Simulation summary

the aqueous equilibrium [Ce(H2O)9]⁴⁺ + F⁻ ⇌ [CeF(H2O)7]³⁺ + 2 H2O by ωB97M-V/SMD//B3LYP-D4 with 12 explicit outer waters (remark: this method missed its lab check; the method's mean absolute error on like measurements is 1.8 log units) => log K for binding at 25 °C 6.3, standard reaction Gibbs energy at 25 °C -35.8 kJ mol⁻¹
reaction [Co(NH3)5(H2O)]²⁺ + NH3 ⇌ [Co(NH3)6]²⁺ + H2O in aqueous solution by PBE0-D3(BJ)/SMD//B3LYP-D4 with 12 explicit outer waters (remark: the same calculation in ωB97M-V/SMD missed its lab check; the method's mean absolute error on like measurements is 2.2 log units; a structure keeps a stray imaginary mode) => log K for binding at 25 °C 0.1
reaction [Zn(H2O)6]²⁺ + C5H5N ⇌ [Zn(C5H5N)(H2O)5]²⁺ + H2O in aqueous solution, ligand, in any protonation state: pyridine by r2SCAN-D4/SMD//B3LYP-D4 with no outer waters (remark: the same calculation in ωB97M-V/SMD missed its lab check; the method's mean absolute error on like measurements is 8.8 log units) => log K for binding at 25 °C 2.0
solution-phase step [Cu(NH3)5]²⁺ + NH3 → [Cu(NH3)6]²⁺ (solvent: water) by LC-ωPBE-D3(BJ)/SMD//B3LYP-D4 with no outer waters (remark: the same calculation in ωB97M-V/SMD missed its lab check; the method's mean absolute error on like measurements is 8.8 log units) => log K for binding at 25 °C -2.7
reaction [Pd(H2O)4]²⁺ + NH3 ⇌ [Pd(NH3)(H2O)3]²⁺ + H2O in aqueous solution by PBE0-D3(BJ)/SMD//B3LYP-D4 with 12 explicit outer waters (remark: the same calculation in ωB97M-V/SMD missed its lab check; the method's mean absolute error on like measurements is 2.2 log units; a structure keeps a stray imaginary mode) => log K for binding at 25 °C 11.0
complexation equilibrium [Cu(H2O)4]⁺ + CH2N5⁻ ⇄ [Cu(CH2N5)(H2O)] + 3 H2O in water, ligand, in any protonation state: 5-aminotetrazolate by ωB97M-V/SMD//B3LYP-D4 with 12 explicit outer waters (remark: this method missed its lab check; the method's mean absolute error on like measurements is 1.8 log units) => log K for binding at 25 °C 5.7, standard reaction Gibbs energy at 25 °C -32.5 kJ mol⁻¹
[CeF(H2O)7]3+ + F- = [CeF2(H2O)6]2+ + H2O (aqueous) by LC-ωPBE-D3(BJ)/SMD//B3LYP-D4 with no outer waters (remark: the same calculation in ωB97M-V/SMD missed its lab check; the method's mean absolute error on like measurements is 8.8 log units) => log K for binding at 25 °C 26.8
reaction [Ru(C2O4)(H2O)4]⁺ + C2O4²⁻ ⇌ [Ru(C2O4)2(H2O)2]⁻ + 2 H2O in aqueous solution, ligand, in any protonation state: oxalate by PBE0-D3(BJ)/SMD//B3LYP-D4 with 12 explicit outer waters (remark: the same calculation in ωB97M-V/SMD missed its lab check; the method's mean absolute error on like measurements is 2.2 log units) => log K for binding at 25 °C 6.6